Simulation summary

formula & space group & case & method & remark & substitutional energy [eV] \\
\hline
AlGa4As5 & I-4m2 & Ge_As center (site 1 of 3), on 1 of 15 sublattice sites & DFT-HSE06 & doubtful: it includes the strain energy of another functional's geometry & 2.05 \\